Crystal	Symmetry	Method	Result
Ba2MgPt2Zn	P-4m2	r2SCAN	volumetric mass density 8.03 g/cm^3; energy relative to competing phases 23 meV atom⁻¹; cohesive energy (E_coh) 3.83 eV atom⁻¹; DOS(EF) 0.24 per eV per atom
Pb3Se2S	Pmmn	r2SCAN+rVV10	volumetric mass density 8.01 g/cm^3; energy relative to competing phases 5 meV atom⁻¹; cohesive energy (E_coh) 3.63 eV atom⁻¹
Ca3Mg45N32	R3	r2SCANh	volumetric mass density 2.75 g/cm^3
YGa6	P4/nbm	r2SCAN	volumetric mass density 6.38 g/cm^3; cohesive energy (E_coh) 3.37 eV atom⁻¹; DOS(EF) 0.146 per eV per atom
CaLu2ZrSeS5	Cm	r2SCAN	volumetric mass density 4.72 g/cm^3; energy relative to competing phases 3 meV atom⁻¹; cohesive energy (E_coh) 5.54 eV atom⁻¹
andalusite-type Al2GeO5	-	r2SCAN	volumetric mass density 3.79 g/cm^3; energy relative to competing phases 22 meV atom⁻¹; cohesive energy (E_coh) 5.90 eV atom⁻¹
TiMo3C4	R3m	r2SCAN	volumetric mass density 7.73 g/cm^3; energy relative to competing phases 50 meV atom⁻¹; cohesive energy (E_coh) 6.86 eV atom⁻¹; DOS(EF) 0.17 per eV per atom
CsNaC14Bi6	P6	r2SCAN+rVV10	volumetric mass density 5.94 g/cm^3; energy relative to competing phases 51 meV atom⁻¹; cohesive energy (E_coh) 5.72 eV atom⁻¹; DOS(EF) 0.20 per eV per atom
Y3CuO	Cmcm	r2SCAN	volumetric mass density 5.64 g/cm^3; energy relative to competing phases 40 meV atom⁻¹; cohesive energy (E_coh) 5.17 eV atom⁻¹; DOS(EF) 0.68 per eV per atom
Fe4ZnAl3	I4/mmm	revTPSS	volumetric mass density 6.53 g/cm^3; DOS(EF) 0.67 per eV per atom
Cs2Ca6Au2PbSb3	I4mm	r2SCAN+rVV10	volumetric mass density 5.31 g/cm^3; energy relative to competing phases 47 meV atom⁻¹; cohesive energy (E_coh) 3.34 eV atom⁻¹; DOS(EF) 0.08 per eV per atom
ordered In0.25Al0.75Sb	Pmc2_1	r2SCAN	volumetric mass density 4.61 g/cm^3; energy relative to competing phases 13 meV atom⁻¹; cohesive energy (E_coh) 3.17 eV atom⁻¹
Fe2CoB2	P4/mbm	r2SCAN	volumetric mass density 7.39 g/cm^3; energy relative to competing phases 25 meV atom⁻¹; cohesive energy (E_coh) 5.51 eV atom⁻¹; DOS(EF) 0.51 per eV per atom
HgIn2SiSe4S2	P-4	r2SCAN+rVV10	volumetric mass density 5.24 g/cm^3; energy relative to competing phases 85 meV atom⁻¹; cohesive energy (E_coh) 3.32 eV atom⁻¹
HoReB4	Pbam	r2SCAN	volumetric mass density 10.66 g/cm^3; energy relative to competing phases -9 meV atom⁻¹; DOS(EF) 0.25 per eV per atom
MnFe3SiSe2Cl2	P3m1	r2SCAN	volumetric mass density 4.36 g/cm^3; energy relative to competing phases 108 meV atom⁻¹; cohesive energy (E_coh) 3.96 eV atom⁻¹; DOS(EF) 0.26 per eV per atom